Calculated properties

| Compound | Space group | Case | Functional | Nearest-neighbor distance of Al in the bulk [Å] | Löwdin atomic charge on Al (bulk) [e] |
|---|---|---|---|---|---|
| Ag | Fm-3m | Al on Ag's site at the 1/2⟨110⟩ edge dislocation, Burgers vector 1/2⟨110⟩, line along ⟨112⟩, glide plane (111), one defect per 9.9 Å of line | DFT (PBEsol) | 2.84 | -1.12 |